Calculated properties

BEEF-vdW run on VCo₂NiSi₅(11-20) (space group P3m1), 5.6 Å thick layer (remark: doubtful: the cells may differ in a second way, such as a distortion that only some of them made, so their differences needn't come from the stated change) finished: density of states within about 0.2 eV of the Fermi energy = 0.663 states/eV per atom
DFT (LDA) run on InGa₃Al₄Sb₄As₄ (space group P1) (remark: doubtful: the gap is so narrow that the bands may be crossed or inverted) finished: computed band-gap energy = 0.11 eV
DFT-r2SCAN run on BaLa₂O₂(101) (space group I4/mmm), 12.2 Å thick layer finished: E_vac − EF = 2.26 eV
DFT-r2SCAN run on W₂As₃ (space group C2/m), Ir incorporated on the W sublattice (Ir_W) (8-fold site), substituted fraction x = 1/12 finished: unit-cell parameter a = 13.34 Å, length of lattice vector b = 3.326 Å, lattice constant c = 9.627 Å, average nearest-neighbor distance at the 8-coordinate dopant site = 2.659 Å, ΔV_atom/V_atom = 0.146 %
DFT (LDA) run on Ga₃NAsSb(010) (space group Imm2), 5.9 Å thick layer finished: E_vac − EF = 4.59 eV
DFT-PBEsol run on RhPtPd2Ga2 (space group Pmc21) finished: lowest zone-center optical phonon frequency (negative if imaginary) = 78.24 1/cm
HSE06+SOC run on CsLiMgS₂ (space group C2/m), Te incorporated on the S sublattice (Te_S) (5-fold site), substituted fraction x = 1/12 finished: computed max. energy gap near EF = 3.491 eV, computed energy of the lowest unoccupied state relative to the highest occupied state = 3.491 eV
rVV10 run on Pt₂SSe₂Te (space group P2₁), 2D sheet, 4 monolayers finished: energy of cleavage = 0.55 J/m²
PBEsol+U run on K₂LiCrF₆ (space group Fm-3m), Tl incorporated on the K sublattice (Tl_K), substituted fraction x = 1/8 finished: total spin moment ms of the cell = 12 Bohr magnetons, largest local spin magnetic moment μ_spin = 2.839 Bohr magnetons
DFT-HSE06 run on Nb₂Co₇(001) (space group C2/m), 17.5 Å thick layer (remark: doubtful: the cells may be in different spin or electronic states, so their differences needn't come from the stated change) finished: magnetization M = 1.23 μ_B/atom
DFT (LDA) run on Ti2WMoTe8 (space group P-6m2), neutral Ti vacancy, 48-atom cell, from the pure elements (remark: doubtful: it includes the strain energy of another functional's geometry) finished: ΔEf = 2.88 eV
DFT-HSE06 run on Ga₂BN₂P(100) (space group Imm2), 8.0 Å thick layer finished: computed band-gap energy = 2.34 eV